HSE06+BSE run on wurtzite GaN (P63mc, hexagonal) finished: n(589 nm) with excitonic effects = 2.462 [measured: refractive index 2.35 (wurtzite, at 1000 nm)]